Computed values

unsupported 6-cation-layer slab model of the (111) surface of cubic fluorite CeO2 (Fm-3m), 1×2 cell, bare, 2 Gd on Ce sites and 1 O vacancy per 102 Å² cell, dopants in the middle layers by r2SCAN+rVV10 (remark: not checked against measurements) => mean effective coordination number of Gd 6.9, mean bond length of Gd 2.328 Å, mean Bader charge of Gd 2.10 e, shortest distance from Gd to Gd 4.08 Å, shortest distance from Gd to O vacancy 2.50 Å, mean change in the bond vectors far from the dopants 0.02 Å